First-principles data

formula  space group  functional  result
orthorhombic Al1 As3 In3 Sb1  No. 38  optPBE-vdW  cell volume per atom 30 A^3/atom
orthorhombic Au1 V1  No. 51  PET-MAD-S 1.6 (machine-learned potential)  ΔEf 0.0 eV atom⁻¹